Nb4Ti3Mo2 [No. 164] by MACE-MPA-0 (machine-learned potential) → bulk modulus B0 151 GPa